DFT results

Q: What does LDA give for a Ruddlesden-Popper Sr₂TiO₄ supercell (4 f.u.) in which Ca replaces 1 of the Sr atoms (stress-free, space group Cm, the ideal Ruddlesden-Popper cell's axes a ≤ b) (remark: not checked against measurements; the cell is polar, so this may be a frozen ferroelectric's response; includes local shifts around the defects)?
A: The formal-charge ionic polarization is 4.2 μC/cm².

Q: What does rev-vdW-DF2 give for AlHI₂ adspecies on the Al termination of Al₃Ti(110) (remark: this method missed its lab check)?
A: The adsorption energy E_ads (negative = bound) is -2.33 eV and the formation energy w.r.t. Al(s) + HI(g) + H₂(g) is -3.75 eV.

Task: estimate the HSE06 on r2SCAN+rVV10 geometries result for an isolated slab with 6 metal-atom layers built from bulk P21/c Hf₀.₅Zr₀.₅O₂ in the (100) orientation (Hf planes alternating with Zr planes, H₂O coverage: 3 per 27 Å² cell on each face) (remark: this method missed its lab check; some molecules are loosely bound and turn easily; sensitive to the arrangement of H; the k-mesh can miss a band edge).
Answer: ionisation potential from the bulk valence band maximum averaged over the two faces 7.30 eV

Task: estimate the r2SCAN ΔSCF on r2SCAN+rVV10 geometries result for an O atom (bonded to C and Sn; accepting an H bond from O; one of 4 alike) of intact adsorbed Sn(OMe)4 on α-Al₂O₃ (0001) (hydroxylated, bridging OH: 15.3 nm⁻²) (surface coverage 0.73 nm⁻²) (remark: its lab check passed, but had no case like this).
Answer: E_B(O 1s) (adsorbate-free surface E_vac = 0, calibrated to one experimental line) 535.70 eV, O 1s BE shift from the substrate signal 1.46 eV, initial-state term of ΔE_B(O 1s) relative to the substrate line 1.43 eV and final-state (screening) contribution to the O 1s binding energy shift from the substrate line 0.03 eV

Task: estimate the PBEsol result for the band of the twist of NH2 bonded to two Si (mixed with the Mo-N stretch of N bonded to Mo and Si; one mode per cell) at the reacting site before the step N-MoCl4* + NH3 → N-MoCl3(NH2)* + HCl (earlier: MoCl5 binds at N-H and loses Cl as HCl; one surface proton had also moved) on β-Si₃N₄(0001) with 6.0 NH₂/nm² and 6.0 NH/nm² (in-plane cell area of 1.5 nm²) (remark: such values missed their lab check in r2SCAN+rVV10).
Answer: band position (harmonic approximation) 1110 cm⁻¹

Task: estimate the r2SCAN+rVV10 result for rock salt Al0.67Sc0.33N with In on 16.7% of the cation sites (stress-free, one quasi-random Al24Sc16In8N48 cell).
Answer: volume per cation 20.19 Å3

Q: What does r2SCAN molecular dynamics give for a recoiling Si atom in cubic Si in Fd3̄m, No. 227 (PKA bonded to 4 Si, 144-atom supercell, T = 0 K, recoil about 3° off [110] and 37° from the direction to a bonded neighbor, impact parameter 0.2 Å with the Si atom 3.8 Å ahead)?
A: The maximum displacement of the primary knock-on atom after a recoil of 6.91 eV is 1.81 Å, the maximum displacement of the primary knock-on atom after a recoil of 8.29 eV is 2.21 Å, the maximum displacement of the primary knock-on atom after a recoil of 9.95 eV is 2.60 Å, the maximum displacement of the primary knock-on atom after a recoil of 11.9 eV is 3.01 Å, the maximum displacement of the primary knock-on atom after a recoil of 13.1 eV is 3.28 Å and the maximum displacement of the primary knock-on atom after a recoil of 14.3 eV is 4.87 Å.

Task: estimate the transition-state theory on HSE06-D3(BJ)//r2SCAN+rVV10 result for the reaction O-H* + Hf(NMe2)4 → O-Hf(NMe2)3* + HNMe2 (Hf(NMe2)4 = tetrakis(dimethylamido)hafnium) at a full inhibitor layer of trimethoxy(propyl)silane (bound by Si(nPr)(OMe)3 + H* → SiC5H13O2* + CH4O; 2.8 per nm²) on amorphous SiO2 with 4.1 OH per nm² (1.45 nm² cell, gas at 10 Pa) (remark: not checked against measurements; from a constrained structure, not a true saddle; one patch of a glass that a learned potential made; the slab has a lower form; with estimated vibrations).
Answer: Arrhenius activation energy referenced to the adsorbed state at 250 °C 2.69 eV, log10[k(250 °C)/s⁻¹] for the adsorbed precursor state reacting -16.0 and log10 of the reaction probability per surface collision at 250 °C -29.2

Task: estimate the optB88-vdW//rev-vdW-DF2 result for the elementary step CH₃N(CH)CCHN(CH₂)CH₂* → CH₃N(C)CCHN(CH₂)CH₂* + H* on the Ni-terminated (100) surface of δ-Ni₂Si (axes b < a < c) (remark: the same calculation in rev-vdW-DF2 missed its lab check).
Answer: activation barrier relative to the adsorbed reactant 0.91 eV

Q: What does r2SCAN+rVV10 give for the reaction GeH3* → GeH2* + H* (decomposition of an adsorbed fragment; the group's H moves to a surface Si atom that is three or more bonds from its site, and its Ge atom bonds to a surface Si atom that is two bonds from its site) at the two atoms of one dimer (Si-GeH3 and Ge-H) on clean Si(001)-(2×1) apart from the reaction site (A = 2.36 nm² per surface cell) (remark: not checked against measurements; a bare dimer is flat rather than buckled in some state)?
A: The best-site reaction energy to the product, among the sites sampled is -1.04 eV.

Task: estimate the rev-vdW-DF2 result for an ordered monolayer of the phosphonic acid C4H11O3P (R-PO(OH)2 → RPO3H* + ½ H2, R = butyl) on unmodified copper (100) (remark: not checked against measurements; a small difference, which magnifies errors).
Answer: differential reaction energy per molecule from 3.94 to 4.51 molecules/nm² (negative = favorable) -2.6 eV

Q: What does optB88-vdW on rev-vdW-DF2 geometries give for an ordered monolayer of the thiol C12H10S (R-SH → RS* + ½ H2, R = biphenyl-4-yl) on bare Au(111) (4.58 molecules per nm², 2 per cell) (remark: not checked against measurements; without the metal adatoms that real thiolates bind; without the herringbone reconstruction)?
A: The average reaction energy per adsorbate (uncoated surface and gas as reference, negative = favourable) is -1.29 eV.

Q: What does r2SCAN give for a C dangling bond (backed by three Si, a C adatom over a second-layer C) with added H near the interface of SiO2 on the polar faces of 4H-SiC (model 2) (0.4 Å into the a-SiO₂ from interface 1, (0001) Si face of 4H-SiC in contact with SiO₂) (remark: one site in one model; a lower structure may be missing; the defect moves or rebonds away from this site; the same calculation in HSE06 missed its lab check)?
A: The E(+2/0) − E_V in terms of the 4H-SiC valence band edge is 0.31 eV.

Task: estimate the r2SCAN+rVV10 on rev-vdW-DF2 geometries result for one W atom on a free-standing trigonal-prismatic (1H) TaS₂ monolayer lacking one S atom in the upper face and the S atom directly beneath it (remark: this method missed its lab check; noisy, as this method makes the sheet falsely magnetic).
Answer: maximum binding energy over all sites, relative to the free atom (positive = bound) 6.53 eV, energy at the penetration transition state, referenced to the free atom -3.95 eV, energy at the most stable site relative to an adatom on the pristine sheet -1.22 eV and E_TS for penetration vs. adatom on the pristine sheet 1.36 eV

Q: What does CCSD(T)//ωB97X-D3(BJ) give for dissociative electron capture by gaseous SiH₂(NH₂)₂ to give SiH(NH₂)₂ + H⁻ (remark: not checked against measurements)?
A: The thermodynamic threshold (T = 0 K) is 3.26 eV.

Task: estimate the HSE06 on r2SCAN geometries result for an In atom (neighbours O at 2.07, 2.09, 2.15, 2.26 and 2.27 Å; nearest metal Zn at 3.09 Å; 5.61 Å from the defect) at an O vacancy (charge +1; the missing O was bonded to 2 In and 1 Ga; nearest metals In at 2.0 Å, In at 2.1 Å, Ga at 2.3 Å, Ga at 3.5 Å and In at 3.8 Å) in a-InGaZnO₄ cooled at a rate of 270 × 10¹² K/s (remark: a learned potential made the glass; this form is never the stable one in HSE06).
Answer: local s spin magnetization inside the PAW sphere 0.002 electrons, spin-up minus spin-down p occupancy of the atom's PAW sphere 0.001 electrons and d contribution to the atomic spin moment inside the PAW sphere 0.001 electrons

Task: estimate the r2SCAN + T-matrix and Boltzmann transport result for an As_Ga center in beta-Ga₂O₃ in C2/m, No. 12 (octahedrally coordinated Ga site, q = +2, defect density 1e20 cm⁻³, without phonon-carrier scattering) (remark: this method missed its lab check on dopants that give free carriers; the defect's scattering is probably a little low).
Answer: average defect scattering rate of 1.5 THz phonons from the force-constant difference alone 0.74 ns⁻¹, average defect scattering rate of 2 THz phonons from the force-constant difference alone 4.0 ns⁻¹, average defect scattering rate of 3 THz phonons from the force-constant difference alone 16 ns⁻¹, average defect scattering rate of 4 THz phonons from the force-constant difference alone 49 ns⁻¹ and average defect scattering rate of 6 THz phonons from the force-constant difference alone 63 ns⁻¹

Task: estimate the RPBE + dilute-defect thermodynamics result for a vanadium self-interstitial in tetragonal Al-V compound Al₃V in I4/mmm, No. 139 (D0_22 structure) (remark: not checked against measurements; a host atom left its site as it relaxed; may not be converged with the cell's size).
Answer: low-temperature effective formation energy at exact stoichiometry 4.88 eV

Task: estimate the harmonic transition-state theory on r2SCAN+rVV10//rev-vdW-DF2 result for the reaction SiH3OC(CH3)(CHC(CH3)(O))* → acac* + SiH3* on Ni(111) (acac: acetylacetonate) (remark: the same calculation in rev-vdW-DF2 missed its lab check on barriers; the path may rise further; it probably has a faster way to split; only an estimate, as no saddle converged).
Answer: log₁₀(k_−1/s⁻¹), reverse step, per site with θ = 1 for each reacting adsorbate, T = 300 °C -7.9 and log10 of the reactive sticking probability at 300 °C 0.0

Q: What does B2GP-PLYP-D3(BJ)//ωB97X-D3(BJ) give for the gas-phase dissociative electron attachment e⁻ + Hnacnac → CH3NHCCHC(CH3)NCH3 + CH3⁻ (parent molecule: N,N'-dimethyl-2,4-pentanediimine (enamine)) (remark: not checked against measurements)?
A: The thermodynamic threshold (T = 0 K) is 4.28 eV.

Task: estimate the PBEsol result for the (Mo_Nb–V_Nb) defect complex in Nb (lowest-energy structure on the migration pathway) (remark: a rival form or path lies close; this method missed its lab check).
Answer: principal value of the isotropic elastic dipole tensor, P (positive = expansive) -11.7 eV

Task: estimate the HSE06 on r2SCAN geometries result for an O atom (bonded to 2 Ga and 1 Zn at 1.84 to 1.95 Å) in amorphous gallium-zinc oxide (1:2 Ga:Zn) (melt-quench model no. 1, without defects) (remark: such values missed their lab check; a learned potential made the glass).
Answer: ¹⁷O C_Q 5.03 MHz

Q: What does rev-vdW-DF2 give for the reaction RhCl(CO)2* + Al* → Rh(CO)2* + AlCl* on Al/Rh-terminated RhAl(110) (remark: close to its periodic image, so may depend on the cell's size)?
A: The d(Rh–Cl) at the transition state for the bond being cleaved is 2.52 Å, the forming Cl-Al bond distance at the TS is 3.19 Å, the absolute value of the transition-state imaginary frequency, frozen slab is 35 cm⁻¹, the Bader charge on the adsorbate in the transition state (net) is -0.32 e and the E_ZPE(TS) − E_ZPE(IS) is -0.02 eV.

Q: What does r2SCAN+rVV10 give for wurtzite ZnO alloyed with Mg at 75% of the cation sites (no applied stress, one SQS realization with cell contents Mg₃₆Zn₁₂O₄₈) (remark: this method missed its lab check)?
A: The ε∞ (E ⊥ c) is 3.08 and the ε∞ (E ∥ c) is 3.16.

Q: What does RPBE//rev-vdW-DF2 give for the reaction CHCHO* + O* → CHCO* + OH* on W(110)?
A: The activation barrier from reactants adsorbed at infinite separation is 2.14 eV.

Q: What does r2SCAN give for sphalerite-type Al₀.₆₇Sc₀.₃₃N with B occupying 4.17% of the cation sublattice (no applied stress, one SQS realization with cell contents Al₃₀Sc₁₆B₂N₄₈) (remark: not checked against measurements)?
A: The energy relative to the wurtzite phase is 110.1 meV per formula unit.

Task: estimate the DD-r2SCAN result for a Fᵢ center in cubic In₂O₃ (most stable geometry for each charge state) (remark: the supercell may bias an open shell's anisotropy; not checked against measurements).
Answer: P_min (q = 0), lowest principal value of the elastic dipole tensor P_ij (P > 0 for expansion) 5.0 eV, intermediate eigenvalue of the elastic dipole tensor in charge state 0 (positive for lattice expansion) 9.7 eV and highest principal component of the elastic dipole tensor, P_max (charge state 0, positive for expansion of the host) 13.0 eV

Q: What does r2SCAN-D4//ωB97X-D3(BJ) give for the gas-phase dissociative electron attachment e⁻ + PH2(OSiMe3) → PH(OSiMe3)⁻ + H (remark: not checked against measurements)?
A: The thermodynamic threshold (T = 0 K) is 2.32 eV.

Task: estimate the r2SCAN+rVV10 result for SrTiO₃ (perovskite, 4 f.u. cell, 1 Hf in place of Ti) ((001)-oriented film under +3% biaxial strain, space group P2) (remark: not checked against measurements; for one orientation of the dopants).
Answer: average distance from Sr to its bonded neighbors 2.758 Å, shortest Sr bond length 2.587 Å, effective coordination number (ECN) of strontium 10.4, maximum displacement of strontium atoms from their ideal sites 0.17 Å, average distance from Hf to its bonded neighbors 2.066 Å and shortest Hf bond length 2.034 Å

Q: What does LDA give for orthorhombic Pca2_1 ZrO₂:Y (6.25% of cation sites) with compensating vacancies on 1.56% and additional uncompensated vacancies on 1.56% of the O sites (fully relaxed, one Zr₃₀Y₂O₆₂ special quasirandom structure (SQS), single-domain, x_1 along the long axis and x_3 along P, with P referenced to fluorite) (remark: not checked against measurements)?
A: The piezoelectric coefficient e33 is -1.71 C m⁻², the piezoelectric coefficient e31 is -0.19 C m⁻², the piezoelectric coefficient e32 is -1.37 C m⁻², the piezoelectric coefficient e15 is 0.02 C m⁻² and the piezoelectric coefficient e24 is 0.85 C m⁻².

Q: What does scalar-relativistic MP2 give for an isolated neutral Ne–Te atom pair (lowest-energy electronic solution found, head-on encounter, energy as E_CM) (remark: not checked against measurements)?
A: The closest-approach distance at 1 eV is 2.280 Å, the closest-approach distance at 3 eV is 1.879 Å, the closest-approach distance at 10 eV is 1.498 Å, the closest-approach distance at 30 eV is 1.235 Å, the closest-approach distance at 100 eV is 0.976 Å and the closest-approach distance at 300 eV is 0.739 Å.

Q: What does HSE06 give for Ge on Sn's site beside a vacancy of S in free-standing monolayer 1T-SnS2 (remark: such sites, shapes and spins missed their lab check)?
A: The overall spin moment when the charge is 0 is 0.0 μ_B, the d_NN(Ge–S), q = 0 is 2.42 Å, the Bader charge on Ge (q = 0) is 0.91 e, the overall spin moment when the charge is -1 is 1 μ_B, the d_NN(Ge–S), q = -1 is 2.21 Å and the Bader charge on Ge (q = -1) is 1.47 e.